Calculated properties

* a-InZnO (In:Zn = 1:1), O atom (neighbours Zn at 2.01 Å (which has 4 O), In at 2.07 Å (4 O), In at 2.20 Å (6 O); 2.69 Å from the defect) at an O vacancy (charge +2; the missing O was bonded to 2 In and 2 Zn; nearest metals Zn at 2.1 Å, In at 2.3 Å, In at 2.5 Å, Zn at 3.0 Å and Zn at 3.1 Å): DFT (r2SCAN) (remark: not checked against measurements; a learned potential made the glass; without the cell's charged background, about 0.2 eV higher per unit of positive charge; with the core hole its sign may differ) initial-state O 1s binding-energy shift (relative to its element's mean in the defect-free film) 0.39 eV, initial-state O 1s binding-energy shift (relative to the same atom without the defect) 0.43 eV